{"compound": "In4Bi2S9", "space_group": "P21/m", "method": "a calculation of effective masses (r2SCAN on HSE06+D3's structure, without spin-orbit coupling)", "holes' distance to the next band at their edge [eV]": 0.16}
{"compound": "Nd2SiS5", "space_group": "P21/c", "method": "a calculation of effective masses (r2SCAN on HSE06's structure, without spin-orbit coupling)", "holes' distance to the next band at their edge [eV]": 0.19}
{"compound": "Ca2HfO4", "space_group": "Pbam", "method": "a calculation of effective masses (r2SCAN on HSE06's structure, without spin-orbit coupling)", "holes' distance to the next band at their edge [eV]": 0.22}
{"compound": "Ga2GeO5", "space_group": "Cmcm", "method": "a calculation of effective masses (r2SCAN on HSE06's structure, without spin-orbit coupling)", "holes' distance to the next band at their edge [eV]": 0.32}
{"compound": "CaBi2Te4", "space_group": "R-3m", "method": "r2SCAN", "holes' distance to the next band at their edge [eV]": 0.81}